DFT results

Crystal; Symmetry; System; Method; Remark; Result
In-Ga-Zn oxide (amorphous, 1:1:4 metal atomic ratio); -; "O atom (of a hydroxyl; neighbours Zn at 1.99 Å (which has 4 O), Zn at 2.04 Å (5 O), Zn at 2.14 Å (5 O); H at 0.984 Å; 0.98 Å from the defect) at interstitial H (charge +1; as a hydroxyl; nearest metals Zn at 2.3 Å, Zn at 2.4 Å, Zn at 2.4 Å, Zn at 2.6 Å and Zn at 2.7 Å)"; r²SCAN; "not checked against measurements; a learned potential made the glass; includes a lasting rearrangement of the glass; without the cell's charged background, about 0.2 eV higher per unit of positive charge; with the core hole its sign may differ"; "initial-state chemical shift of the O 1s binding energy from its mean in the defect-free film 0.54 eV; initial-state O 1s core-level shift (CLS) from the same atom's binding energy in the pristine structure 0.89 eV"
a-InZnO (In:Zn = 1:3); -; O atom (neighbours In at 2.16 Å (which has 6 O), In at 2.16 Å (6 O), In at 2.18 Å (5 O), In at 2.32 Å (6 O)), defect-free, melt-quenched sample 1, broadened by 1 eV, energy scale aligned to the experimental peak of ZnO; LAK with a full core hole on r2SCAN geometries; "not checked against measurements; a learned potential made the glass"; "cross section at the 1st of 3 maxima in the O K-edge NEXAFS spectrum 0.96 Mb; O K-edge absorption cross section at the 2nd of 3 peaks 0.75 Mb; O K-edge XAS peak height (absolute cross section, 3rd of 3 peaks) 0.38 Mb"
cubic BAs; F-43m; N on As's site, neutral, 1e20 defects/cm³; r2SCAN + T-matrix and Boltzmann transport; this method missed its lab check; "lattice thermal conductivity at 300 K with defect scattering from the mass difference only 231 W/(m·K); lattice thermal conductivity κL at 300 K including only the force-constant perturbation of the defect 281 W/(m·K)"
otherwise H-covered Si(001)-2×1; -; "reaction H2O(g) → OH* + H* (dissociative adsorption; OH goes to the Si atom and H to the Ge atom) at the two atoms of one dimer (bare Si and bare Ge), 2.36 nm² cell"; transition-state theory on RPBE//r2SCAN+rVV10; r2SCAN+rVV10 missed its lab check on barriers; "decadic logarithm of the rate per available site in 1/s, from the gas phase over the barrier, at 1 Torr and 400 °C 1.8; decadic logarithm of the rate per available site in 1/s, from the gas phase over the barrier, at 1 Torr and 600 °C 2.0; decadic logarithm of the rate per available site in 1/s, from the gas phase over the barrier, at 1 Torr and 800 °C 2.1; decadic logarithm of the rate per available site in 1/s, from the gas phase over the barrier, at 1 Torr and 1000 °C 2.2; log10 of the rate constant in s⁻¹ from the adsorbed state at 400 °C 10.2; log10 of the rate constant in s⁻¹ from the adsorbed state at 600 °C 10.7"
breithauptite (NiSb); -; -; RPBE + Boltzmann transport; the same calculation in r2SCAN missed its lab check; "phonon-limited electrical resistivity along a at 373 K 12.8 μΩ-cm; electrical resistivity due to phonon scattering at 373 K, current along c 16.6 μΩ-cm; direction-averaged phonon-limited resistivity at 373 K 13.9 μΩ-cm"
Cu; Fm-3m; cleavage fracture on a (111) plane decorated with Si_Cu substitutional defects, 4.52 Si atoms/nm² (1 per 4 primitive surface cells), charge-neutral supercell, cleaved between atomic layers 2.06 Å apart; r²SCAN; -; rigid separation energy in the large-separation limit 2.799 J/m^2
clean Rh(111); -; "surface Rh atom (bonded to 9 Rh, and to C of the adsorbate; 0.1 Å above the adsorbate-free surface's top heavy atom; one of 3 alike) beside reacted COS (split into CO (on Rh) and S (on Rh)), adsorbed at a surface density of 1.01 × 10¹⁴ per cm²"; PBEsol ΔSCF on r2SCAN+rVV10 geometries; "its lab check passed, but had no case like this; other products may be lower"; "EB(Rh 3d5/2) (EF = 0, calibrated to one experimental line) 306.88 eV; ΔBE(Rh 3d5/2) vs. the substrate peak -0.33 eV"
Al3V intermetallic; I4/mmm; point defect Va_{V}, TiAl3 prototype, Pearson symbol tI8; RPBE + transition-state theory with r2SCAN vibrations; "the same calculation in r2SCAN missed its lab check on diffusion in compounds; uses lower magnetic states in which it wasn't relaxed"; log10 of the basal-plane defect diffusion coefficient in cm²/s at 300 °C -30.2
the reactant complex of the gas-phase protolysis Rh(Me-amd)(CO)2 + HCOOH → Rh(HCOO)(CO)2 + HMe-amd; -; "singlet; HMe-amd: N,N'-dimethylacetamidine, Me-amd: N,N'-dimethylacetamidinate"; PBE0-D3(BJ)//ωB97X-D3(BJ); not checked against measurements; enthalpy relative to the separated reactants at 298 K -47.7 kJ/mol
rutile TiO2; P42/mnm; P on O's site; HSE; this charge state isn't settled; "P–Ti nearest-neighbour bond length for charge -1 2.32 Å; off-centre displacement of the P atom at charge -1 0.62 Å"
clean W(110); -; "reaction [C3H8N]* + HfCp(NMe2)3 → NMe2* + [C3H8N]Hf(C5H5)(NMe2)2* (HfCp(NMe2)3 = (cyclopentadienyl)tris(dimethylamido)hafnium) at a full inhibitor layer of trimethylamine (bound by NMe3 → C3H8N* + ½ H2; 3.4 per nm²), 1.48 nm² surface unit cell, gas-phase pressure of 10 Pa"; transition-state theory on optB88-vdW//r2SCAN+rVV10; "not checked against measurements; from a constrained structure, not a true saddle; with estimated vibrations"; log10(k/s⁻¹) from the adsorbed state at 250 °C -23.0
methylated a-SiO2 (SiOCH model) with 2.8 Si-CH3 and 1.4 OH per nm²; -; "tricarbonyl(1,3-cyclohexadiene)ruthenium adsorbed on a full inhibitor layer of butylphosphonic acid (bound by BuPO3H2 + OH* → PC4H10O3* + H2O; 0.7 per nm²), 1.45 nm² surface unit cell, gas-phase pressure of 10 Pa"; transition-state theory on r2SCAN+rVV10; "not checked against measurements; one patch of a glass that a learned potential made; the slab may have a lower form; with estimated vibrations"; log10(equilibrium coverage) of the molecularly adsorbed species at 250 °C, as a fraction of sites and with reactions neglected -8.4